| crystal | symmetry | method | result |
|---|---|---|---|
| Cm2SeCl4 | #15 | r²SCAN+rVV10 | volume 25 Å³ per atom |
| C14H8CuN8 | Cc | r²SCAN+rVV10 | mean Bader charge (Cu) 1.22 e; mean Bader charge (C) 0.65 e; mean Bader charge (N) -1.41 e; mean Bader charge (H) 0.11 e |